formula  symmetry  case  functional  result
Mn₂ZnLiS₄  Pc  transition: Curie  r²SCAN linear response, mean field  mean-field Curie temperature from linear-response theory 154 K
Sr(OH)Br  P213  -  r²SCAN+rVV10  computed band gap E_g 5.24 eV